| crystal | space group | case | functional | result |
|---|---|---|---|---|
| PbI2 | - | sheet, two layers, parallel, I over a deeper I | HSEsol | ionization energy 6.94 eV |
| orthorhombic AgPt | Pmmn | (2,2) superlattice | GGA-PBEsol | Drude plasma energy (mean over directions) 5.738 eV; resistivity times mean free path, ρλ (mean over directions) 9.116 10⁻¹⁶ Ω m² |